CH3O adsorbed on Ru(0001) precovered with 5.9 CO per nm², 1.02 nm² cell
functional: rev-vdW-DF2
shortest bond from adsorbate O to surface Ru: 2.14 Å
C-H bond length within the adsorbate: 1.10 Å
C-O bond length within the adsorbate: 1.45 Å